low quartz (SiO2), V_O-V_O pair, charge -1, spin 1/2, about C2 symmetry, nucleus: O with 2 Si at 1.61 to 1.67 Å, 3.61 Å from the atom with the most spin, mean of 2 alike
functional: HSE06 hybrid DFT
p-projected spin magnetization within the atom's PAW sphere: 0.003 electrons

baddeleyite-type HfO2, Fe_Hf, charge 0, spin 2, about C1 symmetry, nucleus: O with 1 Fe at 1.82 Å and 2 Hf at 2.13 to 2.17 Å, 1.82 Å from the atom with the most spin
functional: HSE06 hybrid DFT
remark: the ground state is unsure
p-projected spin magnetization within the atom's PAW sphere: 0.031 electrons